Computed values

Si2N2O in Cmc21, vacancy of N, charge 0, spin 1/2, about C1 symmetry, nucleus: Si with 1 O at 1.65 Å and 2 N at 1.77 Å, 2.77 Å from the atom with the most spin / PBEsol on HSE06 geometries (remark: a lower, rearranged state exists; the state is in doubt) / site spin magnetisation (Voronoi-cell integration) 0.124 electrons
elemental silicon-I, chromium substitutional, charge -1, spin 3/2, about C3v symmetry, nucleus: Si with 3 Si at 2.32 Å and 1 Cr at 2.43 Å, 2.43 Å from the atom with the most spin / DD-PBE0 on HSE06 geometries / site spin magnetisation (Voronoi-cell integration) 0.014 electrons
4H-carborundum, hydrogen interstitial, 4H polytype, charge 0, spin 1/2, about C3v symmetry, nucleus: Si with 4 C at 1.88 to 1.90 Å, 3.65 Å from the atom with the most spin, mean of 3 alike / PBEsol on HSE06 geometries (remark: this charge is never the stable one) / site spin magnetisation (Voronoi-cell integration) 0.007 electrons
α-quartz silicon(IV) oxide, vacancy-vacancy pair (v_O–v_O), charge +1, spin 1/2, about C1 symmetry, nucleus: Si with 4 O at 1.61 to 1.62 Å, 3.07 Å from the atom with the most spin / HSE06 (remark: this charge is never the stable one) / site spin magnetisation (Voronoi-cell integration) 0.007 electrons / s-orbital spin population in the atom's PAW sphere 0.003 electrons / l = 1 component of the spin population in the atom's PAW sphere 0.004 electrons / d-orbital spin population in the atom's PAW sphere 0.001 electrons
zinc-blende Si0.5Ge0.5, substitutional copper impurity at the silicon site, an ordered alloy, charge 0, spin 1/2, about Cs symmetry, nucleus: Ge with 1 Cu at 2.33 Å and 3 Si at 2.38 to 2.41 Å, 3.85 Å from the atom with the most spin / PBEsol on HSE06 geometries (remark: not the lowest state that a search found; not HSE06's ground state; probably depends on the cell's size; a mean over unlike nuclei or directions; sensitive to the k-mesh) / site spin magnetisation (Voronoi-cell integration) 0.053 electrons
β-trisilicon tetranitride, carbon-carbon pair (C_Si–C_Si), charge -1, spin 1/2, about C1 symmetry, nucleus: Si with 4 N at 1.73 to 1.78 Å, 2.99 Å from the atom with the most spin / DD-PBE0 on HSE06 geometries (remark: this charge is never the stable one) / site spin magnetisation (Voronoi-cell integration) 0.014 electrons
m-hafnium dioxide, nitrogen-nitrogen pair (N_i–N_i), charge -1, spin 1/2, about Ci symmetry, nucleus: Hf with 7 O at 2.04 to 2.28 Å and 1 N at 2.43 Å, 2.43 Å from the atom with the most spin, mean of 2 alike / r2SCAN on HSE06 geometries / site spin magnetisation (Voronoi-cell integration) 0.025 electrons
monoclinic zirconium oxide, hydrogen-hydrogen pair (H_i–H_i), charge +1, spin 1/2, about C1 symmetry, nucleus: Zr with 7 O at 2.05 to 2.29 Å, 3.32 Å from the atom with the most spin / DD-PBE0 on HSE06 geometries (remark: this charge is never the stable one) / site spin magnetisation (Voronoi-cell integration) 0.048 electrons
wurtzite ZnO in P63mc, Cu on Zn's site next to a vacancy of Zn, charge 0, spin 3/2, about C1 symmetry, nucleus: Cu with 4 O at 1.82 to 1.94 Å, part of the defect and with the most spin / HSE06 (remark: sensitive to the k-mesh) / site spin magnetisation (Voronoi-cell integration) 0.981 electrons / s-orbital spin population in the atom's PAW sphere -0.007 electrons / l = 1 component of the spin population in the atom's PAW sphere 0.014 electrons / d-orbital spin population in the atom's PAW sphere 0.956 electrons
zinc-blende InP in F-43m, vacancy of In next to a vacancy of P, charge -1, spin 1/2, about C3v symmetry, nucleus: In with 4 P at 2.55 to 2.58 Å, 4.06 Å from the atom with the most spin, mean of 3 alike / HSE06 (remark: this charge is never the stable one) / site spin magnetisation (Voronoi-cell integration) 0.009 electrons / s-orbital spin population in the atom's PAW sphere 0.002 electrons / l = 1 component of the spin population in the atom's PAW sphere 0.005 electrons / d-orbital spin population in the atom's PAW sphere 0.002 electrons
cassiterite (tin(IV) oxide), substitutional iron impurity at the tin site, charge 0, spin 2, about D2h symmetry, nucleus: Sn with 6 O at 2.05 to 2.11 Å, 3.16 Å from the atom with the most spin, mean of 2 alike / PBEsol on HSE06 geometries / site spin magnetisation (Voronoi-cell integration) 0.008 electrons
hafnium(IV) silicate in I41/amd, substitutional phosphorus impurity at the silicon site, charge -2, spin 1/2, about C1 symmetry, nucleus: Si with 4 O at 1.66 to 1.75 Å and 1 P at 2.44 Å, 2.44 Å from the atom with the most spin / HSE06 (remark: this charge is never the stable one) / site spin magnetisation (Voronoi-cell integration) 0.040 electrons / s-orbital spin population in the atom's PAW sphere 0.005 electrons / l = 1 component of the spin population in the atom's PAW sphere 0.012 electrons / d-orbital spin population in the atom's PAW sphere 0.006 electrons